{"compound": "substitutional P on the Ta site in amorphous Ru37Ta37N26", "system": "averaged over sites", "method": "RPBE on r2SCAN geometries", "remark": "not checked against measurements; a learned potential made the glass; only 2 sites gave a value", "substitution energy (against bulk P and bulk Ta) [eV]": 1.49}
{"compound": "ferroelectric LiO3Ta", "system": "point defect Au_i", "method": "r2SCAN with HSE06 band edges", "remark": "a further charge may be stable; a lower state may be missing", "lowest stable charge [e]": 0.00}
{"compound": "surface reaction SiHCl3_ad → SiHCl2_ad + Cl_ad on Si-terminated MoSi2(112) (tetragonal phase) in the presence of 5.6 coadsorbed I per nm²", "system": "simulation cell of 1.24 nm² in the surface plane", "method": "rev-vdW-DF2", "remark": "the barrier may be too high, as the path starts above the reactants' lowest state; the surface itself rearranges; the layer rearranges into a higher form than its reference, and a lower one may exist; the search may have missed a lower arrangement of the layer", "Si-Cl distance in the transition state (breaking bond) [Å]": 2.45, "magnitude of the transition state's imaginary frequency (rigid slab) [cm-1]": 110, "net Bader charge on the adsorbate in the transition state [e]": -0.49, "zero-point correction to the forward barrier [eV]": -0.04}
{"compound": "wurtzite GaN", "system": "Mn_Ga–N_i complex, charge 0, spin 5/2, about C1 symmetry, nucleus: N with 1 N at 1.30 Å, 2 Ga at 1.96 to 1.98 Å and 1 Mn at 2.01 Å, part of the defect, 2.01 Å from the atom with the most spin", "method": "DFT-HSE06", "remark": "a state with opposed spins is lower; not HSE06's ground state", "principal ¹⁴N hyperfine value (smallest in size) [MHz]": -0.96, "principal ¹⁴N hyperfine value (middle in size) [MHz]": -4.62, "principal ¹⁴N hyperfine value (largest in size) [MHz]": 6.06, "core-polarization part of the isotropic ¹⁴N hyperfine coupling [MHz]": -0.97}